Computed values

formula  symmetry  case  functional  remark  result
IrSn4  Ccce  r2SCAN structure, axes c < a < b  r2SCAN + spin-orbit coupling  -  average carrier speed at the Fermi level 6.78 ×10⁵ m/s
an isolated pair of neutral Sb and Hf atoms  -  lowest electronic state found, head-on collision, by centre-of-mass energy  scalar-relativistic r2SCAN  not checked against measurements; lacks spin-orbit coupling, which matters here  internuclear separation at closest approach for E = 1 eV 2.035 angstrom; internuclear separation at closest approach for E = 3 eV 1.952 angstrom; internuclear separation at closest approach for E = 10 eV 1.779 angstrom; internuclear separation at closest approach for E = 30 eV 1.539 angstrom; internuclear separation at closest approach for E = 100 eV 1.246 angstrom
non-crystalline HfO2 carrying 6.7 OH per nm² of surface  -  C atom (bonded to 2 H, O and C) of intact adsorbed SiMe3(OEt), coverage 0.84 per nm²  r2SCAN+rVV10  one small patch, and a learned potential made the glass  bonded C–H distance 1.09 angstrom; bonded C–O distance 1.45 angstrom; bond length d(C-C) 1.51 angstrom; z − z(top heavy atom of the adsorbate-free surface) -0.9 angstrom
gaseous GeCl2(OMe2)⁻  -  doublet, in loosely held pieces, anion of: dichloro(dimethyl ether)germanium  ωB97X-D3(BJ)  -  vibrational zero-point energy 2.252 eV
SiH3Cl* → SiH3* + Cl* on the Si-terminated C54-TiSi2(111) surface  -  -  harmonic transition-state theory on rev-vdW-DF2  this method missed its lab check on barriers; a pose with a barely broken bond is lower  200 °C forward rate constant, log10(k/s⁻¹) 8.9; 300 °C forward rate constant, log10(k/s⁻¹) 9.3; 400 °C forward rate constant, log10(k/s⁻¹) 9.5
the reaction Al(CH3)2BrCl* → Al(CH3)2Cl* + Br* on Al-terminated Al3Ti(110)  -  -  rev-vdW-DF2  -  stretched Al-Br bond length in the TS geometry (bond breaking) 2.73 angstrom; rigid-slab imaginary frequency at the first-order saddle point, given as a positive number 65 cm⁻¹; net adsorbate charge at the transition state from Bader analysis -0.98 e; change in forward activation energy on including zero-point energy -0.01 eV
surface Hf vacancy on Hf/Si-terminated HfSi(001) (FeB structure)  -  ideal cut, lowest-energy termination  r2SCAN + transition-state theory with r2SCAN vibrations  this method missed its lab check on pure metals' adatoms; a lower path may exist; uses lower magnetic states in which it wasn't relaxed; this ideal face wouldn't be stable in equilibrium  decimal logarithm of the defect diffusivity in cm²/s for surface migration across [010] at 300 °C -32.8; log10 of the mass-transfer surface diffusivity δ_s·D_s in cm^3/s across [010] at 100 °C, stoichiometric composition -67.1; log10 of the mass-transfer surface diffusivity δ_s·D_s in cm^3/s across [010] at 300 °C, stoichiometric composition -46.6; log10 of the mass-transfer surface diffusivity δ_s·D_s in cm^3/s across [010] at 400 °C, stoichiometric composition -41.0
gas-phase dissociative ionization e⁻ + styrene → Ph + C2H3⁺ + 2 e⁻  -  -  CCSD(T)//ωB97X-D3(BJ)  -  thermochemical threshold E_th(0 K) 13.56 eV
surface-bound SiI on silicon-terminated NiSi2(111)  -  -  r2SCAN+rVV10//rev-vdW-DF2  the same calculation in rev-vdW-DF2 missed its lab check  formation energy w.r.t. SiH4(g) + HI(g) + H2(g) -1.04 eV
bare monoclinic ZrO2(-111)  -  reaction HfCl3* → HfCl2* + Cl* (further dissociation; following HfCl4 → HfCl3* + Cl*; the grafted Hf is bonded to two O of the surface), 1.33 nm² cell  HSE06-D3(BJ)//r2SCAN+rVV10  not checked against measurements  ΔE‡ 0.76 eV; backward reaction barrier 0.17 eV
non-crystalline Al2O3 with 7.2 surface OH groups per square nanometer  -  reaction [C5HF6O2]* + Mo(CO)6 → [C5HF6O2]Mo(CO)5* + CO at a full inhibitor layer of hexafluoroacetylacetone (enol) (bound by Hhfac + OH* → C5HO2F6* + H2O; 2.7 per nm²), less one molecule per cell,, 1.11 nm² cell  rev-vdW-DF2//r2SCAN+rVV10  not checked against measurements; one patch of a glass that a learned potential made; the slab has a lower form  E_TS − E(separated reactants) 1.53 eV; E_a from the adsorbed state 1.88 eV; reaction energy from the separated reactants to the adsorbed products 1.36 eV; net reaction energy with reactants and products at infinite separation 1.37 eV
Si4O5N2/Si(001) interface with a nearby nitrogen vacancy  -  0.1 Å into the amorphous Si4O5N2 from interface 2, at a site bonded to 3 Si  HSE06 hybrid DFT  one site in one model; the defect moves or rebonds away from this site  total spin magnetic moment (q = 0) 1 μ_B; nearest Si–Si spacing across the vacancy for q = 0 2.89 angstrom; Hirshfeld spin population of the most spin-polarized atom, Si, charge state 0 0.17 μ_B
Si0.5Ge0.5(100), with OH on each dimer's Si and H on its Ge, on alternate sides of the row  -  adsorbed product of the step O-H* + SiMe3(NMe2) → O-SiMe3* + HNMe2, coverage 0.82 per nm²  r2SCAN on r2SCAN+rVV10 geometries  one random arrangement of the alloy; the product may have lower forms  adsorption-induced vacuum level shift ΔE_vac (relative to the surface without adsorbate) -0.08 eV
AlAs  -  Ni interstitial defect, neutral, 1e20 defects/cm³  PBEsol (partly with r2SCAN force constants) + T-matrix and Boltzmann transport  the same calculation in r2SCAN missed its lab check; rough, as an atom is too loosely held to be harmonic  average inverse relaxation time for phonon-defect scattering at 0.5 THz (force-constant change ΔK only) 0.012 ns⁻¹; average inverse relaxation time for phonon-defect scattering at 1 THz (force-constant change ΔK only) 0.27 ns⁻¹; average inverse relaxation time for phonon-defect scattering at 1.5 THz (force-constant change ΔK only) 2.9 ns⁻¹; average inverse relaxation time for phonon-defect scattering at 2 THz (force-constant change ΔK only) 49 ns⁻¹; average inverse relaxation time for phonon-defect scattering at 3 THz (force-constant change ΔK only) 65 ns⁻¹; average inverse relaxation time for phonon-defect scattering at 4 THz (force-constant change ΔK only) 55 ns⁻¹
wurtzite AlN with 8.33% B on the cation sublattice  -  stress-free, one quasi-random Al44B4N48 cell  DFT (PBEsol)  the same calculation in HSE06 missed its lab check  computed electronic band gap (counting any defect levels) 4.16 eV
amorphous InGaZnO4 (cooled at 270 K/ps)  -  O atom (bonded to 2 In, 1 Ga and 1 Zn at 1.92 to 2.37 Å), defect-free, quenched sample 8  LAK on r2SCAN geometries  such values missed their lab check; a learned potential made the glass; the sign means little, as η is near 1  ¹⁷O QCC (C_Q) 2.31 MHz
interstitial vanadium inside the layer in free-standing monolayer 2H-MoS2  -  -  rev-vdW-DF2  the same atoms are lower as another defect; such values missed their lab check  donor level (+/0) above E_v 0.20 eV; donor ionization energy (+/0) 1.53 eV; (+1/0) charge transition level relative to the vacuum level -5.96 eV; acceptor ionization energy (0/-) 1.14 eV; acceptor level (0/-) below E_c 0.59 eV; (0/-1) charge transition level relative to the vacuum level -5.02 eV
non-crystalline SiO2 carrying 4.1 OH per nm² of surface  -  O atom (in C2F3O2; bonded to C, and to Si of the surface) of the adsorbed product of the step OH* + CF3COOH → O2CCF3* + H2O, coverage 0.69 per nm²  r2SCAN on r2SCAN+rVV10 geometries  one small patch, and a learned potential made the glass; the surface is metastable, as it has a lower form; the product may have lower forms  net Bader charge of the oxygen atom in the ground state -1.37 e; final-state partial charge on O from Bader analysis, including the charge of the core hole -0.77 e; increase in the adsorbate's Bader electron population with the core hole (an overestimate of the charge transfer) 0.14
Mg-doped polar orthorhombic Hf0.5Zr0.5O2 (Pca2₁) with Mg on 3.12% of cation sites and charge-compensating vacancies on 1.56% of O sites  -  (001) film at -2% biaxial strain, one quasi-random Zr16Hf15MgO63 cell, uniform polarization reversal with the polar and spacer layers swapping roles  DFT (PBEsol)  the same calculation in r2SCAN+rVV10 missed its lab check; real films switch at far lower fields  intrinsic E_c from the steepest slope of the path (forward) 11.1 MV/cm; E_c (intrinsic, max. path slope, backward) 9.6 MV/cm
gas-phase ion-pair formation e⁻ + BeMe → Be⁺ + CH3⁻ + e⁻  -  -  PBE0-D3(BJ)//ωB97X-D3(BJ)  not checked against measurements  thermochemical threshold E_th(0 K) 11.42 eV
ZnO  -  Pd substitutional on Zn  HSE06 hybrid DFT  a charge may not be stable  lowest stable net charge -1 e
gas-phase dissociation Ga(vinyl)3⁻ → Ga(vinyl)2⁻ + C2H3  -  -  ωB97M-V//ωB97X-D3(BJ)  not checked against measurements  dissociation energy at 0 K 2.54 eV
wurtzite Al0.67Sc0.33N with 12.5% Gd on the cation sublattice  -  stress-free, one quasi-random Al26Sc16Gd6N48 cell  DFT-LDA  the same calculation in r2SCAN+rVV10 missed its lab check  ion-clamped dielectric constant perpendicular to c 5.87; ε_∞ parallel to c 6.13
gas-phase reaction NbF4Br → NbF4 + Br  -  -  a collision-limit estimate on ωB97M(2)//PBE0-D3(BJ)  not checked against measurements  log10 of the upper-bound first-order rate constant (s⁻¹) in the high-pressure limit at 200 °C -14.8; log10 of the upper-bound first-order rate constant (s⁻¹) in the high-pressure limit at 300 °C -9.3; log10 of the upper-bound first-order rate constant (s⁻¹) in the high-pressure limit at 400 °C -5.4
gas-phase dissociation InMe(OH2)⁺ → InMe⁺ + H2O  -  -  ωB97M-V//ωB97X-D3(BJ)  not checked against measurements  dissociation energy at 0 K 0.84 eV
pristine (110) surface of NiAl  -  reaction MoCl5 → MoCl4* + Cl* at a full inhibitor layer of aniline (bound by aniline → C6H6N* + ½ H2; 4.3 per nm²), 0.92 nm² cell, gas at 10 Pa  transition-state theory on rev-vdW-DF2//r2SCAN+rVV10  not checked against measurements; from a constrained structure, not a true saddle; the adsorbed precursor is ionized, so this holds only at about one per cell; the inhibitors move aside, over an unknown barrier; the top may be a constrained point on the way into the layer; with estimated vibrations  log10 of the forward rate constant from the adsorbed state (s⁻¹) at 400 °C -4.8
3C-SiC  F-43m  Be on Si's site, charge -2, no free-carrier scattering, 1e20 defects/cm³  HSE06 (partly with r2SCAN force constants) + T-matrix and Boltzmann transport  the same calculation in r2SCAN missed its lab check on dopants that give free carriers; the change in the bonds probably reaches beyond the atoms calculated  ⟨τ_ph-def⁻¹⟩ at 2 THz (mass difference only) 0.029 ns⁻¹; ⟨τ_ph-def⁻¹⟩ at 3 THz (mass difference only) 0.15 ns⁻¹; ⟨τ_ph-def⁻¹⟩ at 4 THz (mass difference only) 0.48 ns⁻¹; ⟨τ_ph-def⁻¹⟩ at 6 THz (mass difference only) 2.5 ns⁻¹; ⟨τ_ph-def⁻¹⟩ at 8 THz (mass difference only) 9.5 ns⁻¹; ⟨τ_ph-def⁻¹⟩ at 12 THz (mass difference only) 67 ns⁻¹
amorphous In-Ga-Zn oxide (In:Ga:Zn = 1:2:1)  -  In atom (bonded to 6 O; 3.49 Å from the defect) at an O vacancy (charge +2; the missing O was bonded to 1 Ga and 3 Zn; nearest metals Zn at 2.2 Å, Zn at 2.4 Å, Ga at 2.7 Å, Zn at 2.9 Å and In at 3.5 Å)  HSE06 on r2SCAN geometries  such values missed their lab check, which had only other elements; a learned potential made the glass  C_Q(¹¹⁵In) -103 MHz
hydroxylated anatase TiO2(001) (4.7 terminal OH nm⁻²) after exchange of 4.7 OH nm⁻² for F  -  1.28 nm² cell  r2SCAN+rVV10  -  highest occupied energy level of the slab with respect to vacuum -8.94 eV; CBM of the slab vs. vacuum -6.09 eV
bare Ru(0001)  -  surface Ru atom (bonded to 9 Ru, and to 2 Si of the adsorbate; 0.1 Å above the adsorbate-free surface's top heavy atom) beside reacted Si2H6 (split into H2Si2 (on Ru) and 4 × H (on Ru)), coverage 0.99 per nm²  r2SCAN ΔSCF on r2SCAN+rVV10 geometries  its lab check passed, but had no case like this; other products may be lower  binding energy of the Ru 3d5/2 photoemission line (zero at the Fermi level, calibrated using one measured line) 279.65 eV; Ru 3d5/2 chemical shift referenced to the substrate's own Ru 3d5/2 line -0.35 eV; Ru 3d5/2 initial-state shift vs. the substrate line -0.44 eV; Ru 3d5/2 final-state shift vs. the substrate line 0.09 eV
cassiterite (SnO2)  -  Si substitutional on Sn, in its lowest form at each charge  HSE06 hybrid DFT  not checked against measurements  defect relaxation volume for q = 0 -14.0 Å³; dE_f/dε for biaxial strain in the (001) plane, tension positive, q = 0 166 meV/%; strain coefficient of the formation energy for uniaxial stress along [100], tension positive, charge state q = 0 35 meV/%
single adsorbed Ir atom on Ir(111) surface-alloyed with Ag to 25% of the top layer  -  -  r2SCAN+rVV10  the added element's arrangement is assumed  nearest-neighbor Ir distance at the lowest-energy site 2.43 angstrom; Δz from the clean surface's topmost atom, at the most stable binding site 1.29 angstrom; q_Bader at the most stable adsorption site -0.15 e; magnitude of the Hirshfeld atomic spin population N↑ − N↓ of the adatom at the minimum-energy site 0.51 μ_B